According to DFT (PBEsol), diffusion of the O interstitial or interstitialcy along the Σ11 (113)[1-10] symmetric tilt grain boundary in rock-salt TiN (remark: not checked against measurements) has a migration energy barrier in the [11̄0] direction of 1.36 eV, a migration energy barrier in the [332̄] direction of 2.79 eV, a migration barrier along the easiest direction, referenced to bulk of 0.52 eV and a migration barrier in the easiest direction minus the bulk's, plus the segregation energy of -5.59 eV.
At the RPBE on r2SCAN+rVV10 geometries level, one sodium atom on free-standing monolayer 1H-MoSe₂ with a vacancy of one molybdenum and all its six selenium neighbours (remark: the same calculation in r2SCAN+rVV10 missed its lab check; the empty opening is metastable) shows a −ΔE_ads at the most stable site, relative to the free atom of 2.80 eV, a saddle-point energy for passing through, measured from the free-atom limit of -2.42 eV, an energy at the most stable site relative to an adatom on the pristine sheet of -2.26 eV and an ETS for penetration vs. adatom on the pristine sheet of -1.88 eV.
At the r2SCAN-D4/SMD//B3LYP-D4 level, the aqueous cleavage of the Si-O bond of Si(OSiH3)F2-OSiH3 (a cluster model of SiO2) by F⁻ (4 further explicit waters, etchant at 1 mol/L, associative path) (remark: this method missed its lab check) shows a ΔG(INT3, adduct) vs. separated reactants at 25 °C of 19.6 kJ mol⁻¹ and a relative free energy of the product complex (PC) at 25 °C, with the sum of the isolated reactants set to zero of -6.8 kJ mol⁻¹.
At the r2SCAN+rVV10 level, a chromium adatom on rhodium (100) (remark: this method missed its lab check on barriers; the program warned about an electronic state; functionals disagree on its spin) shows an adatom migration barrier for hopping in the most favorable direction of 0.630 eV and a barrier for replacement of a surface-layer atom by the adatom (exchange process) of 1.339 eV.